{"formula": "GeN8Si5", "sg": "Pm, #6", "case": "-1.2% biaxial strain in the (001) plane", "xc": "GGA-PBE", "maximum first-shell Ge–neighbour separation r_max [Å]": 1.838, "strain perpendicular to the (001) plane [%]": 0.871}
{"formula": "GeSiTiZr", "sg": "Pm, #6", "case": "at 4 GPa", "xc": "GGA-PBEsol", "maximum first-shell Ge–neighbour separation r_max [Å]": 3.265, "relative change in volume ΔV/V0 [%]": -3.073}
{"formula": "W2MoGeSi5", "sg": "Fmm2", "case": "+1.6% biaxial strain in the (001) plane", "xc": "LDA", "maximum first-shell Ge–neighbour separation r_max [Å]": 2.676, "strain perpendicular to the (001) plane [%]": -0.559}
{"formula": "Ge4S2SeTe", "sg": "Pm, #6", "case": "-1% biaxial strain in the (001) plane", "xc": "rev-vdW-DF2", "maximum first-shell Ge–neighbour separation r_max [Å]": 2.809, "strain perpendicular to the (001) plane [%]": 0.437}